HSE run on MoNi5 (space group Cmmm, No. 65) finished: lowest zone-centre optic mode frequency (negative when imaginary) = 159.8 cm⁻¹
r2SCAN+rVV10 run on Sn2Sc2Se5 (space group P-3m1, No. 164) finished: lowest zone-centre optic mode frequency (negative when imaginary) = 38.49 cm⁻¹
HSE12s run on In2AlSb3 (space group Cm) finished: lowest zone-centre optic mode frequency (negative when imaginary) = 41.88 cm⁻¹
PET-OMat-S (machine-learned potential) run on ordered Sn0.2Ge0.1Si0.7 (space group Imm2, No. 44) finished: lowest zone-centre optic mode frequency (negative when imaginary) = 55.21 cm⁻¹, orientation-averaged phonon thermal conductivity at 300 K = 26.72 W m⁻¹ K⁻¹, average lattice thermal conductivity of the isotopically pure crystal at 300 K = 28.86 W m⁻¹ K⁻¹
MACE-MPA-0 (machine-learned potential) run on ordered In0.5Ga0.5As0.25P0.5Sb0.25 (space group P2, No. 3), +1% isotropic strain within the (100) plane finished: lowest zone-centre optic mode frequency (negative when imaginary) = 55.52 cm⁻¹
HSE run on iron diantimonide (space group I4/mcm, No. 140), in the FeBi2 lattice (remark: doubtful) finished: lowest zone-centre optic mode frequency (negative when imaginary) = -44.88 cm⁻¹
vdW-DF2 run on ordered Sn0.125Ge0.125Si0.75 (space group Pmm2, No. 25), sheared by +4.5% between the [010] and [001] axes finished: lowest zone-centre optic mode frequency (negative when imaginary) = 73.33 cm⁻¹
PET-OMat-S (machine-learned potential) run on Ba2Ag2CoO2Se2 (space group I4/mmm, No. 139) finished: lowest zone-centre optic mode frequency (negative when imaginary) = 46.11 cm⁻¹
r2SCAN+rVV10 run on CoPtSe4 (space group P2/m, No. 10), under uniaxial strain of +3% in the [010] direction finished: lowest zone-centre optic mode frequency (negative when imaginary) = 114.7 cm⁻¹
HSE run on CoPd3 (space group I4/mmm, No. 139) finished: lowest zone-centre optic mode frequency (negative when imaginary) = 102.6 cm⁻¹
DFT-LDA run on ReNCl4 (space group I4), at 2 GPa finished: lowest zone-centre optic mode frequency (negative when imaginary) = 137.3 cm⁻¹
MACE-MPA-0+D3(BJ) (machine-learned potential) run on Cu2ScGaSe4 (space group I-42m, No. 121) finished: lowest zone-centre optic mode frequency (negative when imaginary) = 33.22 cm⁻¹